Calculated properties

Crystal, Case, Method, Remark, Result
Yb-substituted polar orthorhombic HfO2 with Yb on 18.8% of cation sites and 4.69% of the O sites vacant to compensate it, "stress-free, one quasi-random Hf26Yb6O61 cell", DFT (r2SCAN), the polar phase is strongly distorted; a more distorted form of the stress-free polar phase is lower, mean static permittivity (at fixed strain) 23.5; static permittivity along the long axis a (at fixed strain) 20.2; static permittivity along b (at fixed strain) 24.0; static permittivity along the polar axis c (at fixed strain) 26.2
"monoclinic (P21/c) ZrO2 with La on 6.25% of the cation sites, Ga on 6.25% of the cation sites and compensating vacancies on 3.12% of the O sites", "stress-free, one quasi-random Zr28La2Ga2O62 cell", hybrid DFT (HSE06), -, mean static permittivity (at fixed strain) 20.4; lowest principal static permittivity (at fixed strain) 17.5; middle principal static permittivity (at fixed strain) 20.9; highest principal static permittivity (at fixed strain) 22.9
Ba-substituted m-phase ZrO2 (P21/c) with a Ba cation fraction of 3.12% and a compensating O-vacancy fraction of 1.56%, "clamped to the polar phase's (001) plane at -1% biaxial strain, in its own lowest orientation, one quasi-random Zr31BaO63 cell", r2SCAN+rVV10, not checked against measurements, "mean static permittivity (at fixed strain) 19.6; static permittivity normal to the film (at fixed strain, with its long axis along the film's normal and its twofold axis in the film's plane) 16.8; mean optical permittivity 4.90; lowest principal static permittivity (at fixed strain) 16.4; middle principal static permittivity (at fixed strain) 20.9; highest principal static permittivity (at fixed strain) 21.4"
Er-substituted m-phase HfO2 (P21/c) with an Er cation fraction of 6.25% and a compensating O-vacancy fraction of 1.56%, "clamped to the polar phase's (111) plane at -2% biaxial strain, in its own lowest orientation, one quasi-random Hf30Er2O63 cell", DFT (r2SCAN), not checked against measurements; the monoclinic phase is strongly distorted, "mean static permittivity (at fixed strain) 20.9; static permittivity normal to the film (at fixed strain, with its long axis at about 55° to the film's normal, its twofold axis at about 55° to the film's normal and the normal within its acute angle) 21.2; mean optical permittivity 4.50; lowest principal static permittivity (at fixed strain) 16.0; middle principal static permittivity (at fixed strain) 20.3; highest principal static permittivity (at fixed strain) 26.3"
"coherent, periodic (111) multilayer of perovskite-phase SrTiO3 and CaTiO3", "1 and 3 cation planes in turn, stress-free, space group P21, pseudocubic axes a ≤ b ≤ c, single domain at 0 K and fixed strain", DFT-PBEsol, "the same calculation in r2SCAN+rVV10 missed its lab check; functionals disagree on how polar it is; the cell is polar, so this may be a frozen ferroelectric's response; omits the quantum motion that keeps real SrTiO3 non-polar", mean static permittivity 405; static permittivity normal to the layers 457; static permittivity along a 660; static permittivity along b 277; static permittivity along c 277
polar Pca2₁ phase of ZrO2 with 9.38 cat.% Y and 9.38 cat.% V, "stress-free, one quasi-random Zr26Y3V3O64 cell", hybrid DFT (HSE06), the polar phase is strongly distorted, mean static permittivity (at fixed strain) 34.0; static permittivity along the long axis a (at fixed strain) 25.3; static permittivity along b (at fixed strain) 34.1; static permittivity along the polar axis c (at fixed strain) 42.4
rutile TiO2 with 2 Al for Ti and 1 O vacancy in 8 formula units, "lowest arrangement found, (001) film at -1% biaxial strain, space group Cm, the ideal rutile cell's axes a ≤ b, single domain at 0 K and fixed strain", r2SCAN+rVV10 with PBEsol's Born charges and ε∞, this method missed its lab check; undoped rutile TiO2 comes out much too soft, mean static permittivity 42.1; static permittivity normal to the film 64.6; static permittivity along a 30.9; static permittivity along b 30.9; static permittivity along c 64.7
m-phase ZrO2 (P21/c) containing yttrium at 12.5% and molybdenum at 6.25% of all cations, "stress-free, one quasi-random Zr26Y4Mo2O64 cell", r2SCAN+rVV10, -, mean static permittivity (at fixed strain) 21.1; lowest principal static permittivity (at fixed strain) 16.8; middle principal static permittivity (at fixed strain) 22.3; highest principal static permittivity (at fixed strain) 24.2
"polar o-Hf0.5Zr0.5O2 (Pca2_1) with a cation sublattice that is 6.25% W and 3.12% vacant, the vacancies compensating the W", "stress-free, one quasi-random Zr15Hf14W2O64 cell", hybrid DFT (HSE06), -, mean static permittivity (at fixed strain) 25.1; static permittivity along the long axis a (at fixed strain) 21.4; static permittivity along b (at fixed strain) 25.6; static permittivity along the polar axis c (at fixed strain) 28.3
"ZrO2:Si (Pca2₁, Si on 6.25% of cation sites)", "(001) film at -2% biaxial strain, one quasi-random Zr30Si2O64 cell", DFT (r2SCAN), not checked against measurements, mean static permittivity (at fixed strain) 26.2; static permittivity normal to the film (at fixed strain) 32.6; mean optical permittivity 4.92; static permittivity along the long axis a (at fixed strain) 19.3; static permittivity along b (at fixed strain) 26.8; static permittivity along the polar axis c (at fixed strain) 32.6
"tetragonal (P42/nmc) Hf0.5Zr0.5O2 with Al on 6.25% of the cation sites, Gd on 6.25% of the cation sites and compensating vacancies on 3.12% of the O sites", "stress-free, one quasi-random Hf14Zr14Al2Gd2O62 cell", DFT (LDA), "the same calculation in r2SCAN+rVV10 missed its lab check; the tetragonal cell is distorted, and is tetragonal only on average", mean static permittivity (at fixed strain) 26.9; lowest principal static permittivity (at fixed strain) 24.4; middle principal static permittivity (at fixed strain) 26.3; highest principal static permittivity (at fixed strain) 30.0
perovskite BaTiO3 with 7 Ca for Ba in 8 formula units, "one quasi-random cell, stress-free, space group Pm, pseudocubic axes a ≤ b ≤ c, single domain at 0 K and fixed strain", r2SCAN+rVV10 with PBEsol's Born charges and ε∞, "this method missed its lab check; a very soft mode makes the permittivity uncertain along one axis; the cell is polar, so this may be a frozen ferroelectric's response", mean static permittivity 121; static permittivity along a 219; static permittivity along b 67.4; static permittivity along c 77.5